First-principles data

Al3Mo2Si (C2) by r2SCAN => shear modulus 90 GPa, Young's modulus 231 GPa
Cl5H3O (Cm) by PBE+D3 => calculated least direct gap 2.37 eV
Ac2BaO7Sc2 (I4/mmm) by PBE => calculated least direct gap 3.53 eV
Bi2Li2Pd (P2_1/c) by r2SCAN => density 7.56 g/cm³, energy above competing phases 68 meV/atom, cohesive energy 2.75 eV/atom, states at Fermi level 0.03 per eV per atom